DFT results

We ran transition-state theory on optB88-vdW//r2SCAN+rVV10 (no better than guessing on published processes) on the initial uptake of tricarbonyl(trimethylenemethane)ruthenium after the inhibitor (dimethylamino)trimethylsilane (100 Pa; a layer with a one-molecule gap in each cell wherever it stays) on TiN(111) bearing a full monolayer of O on the next N sites, one third of them capped with H, vs. amorphous SiO2 at 4.1 OH/nm² (precursor pressure of 10 Pa) (remark: r2SCAN+rVV10 missed its lab check on sticking probabilities; first steps on ideal surfaces, not a film's selectivity; one patch of a glass that a learned potential made; the reference surface relaxed to a lower form; the slab has a lower form; this approach missed its lab check on selectivity; uptake on SiO2 is rough; uptake on oxidised TiN is rough) and found that its log10 of the uptake rate on oxidised TiN over that on SiO2 (150 °C) is 3.1.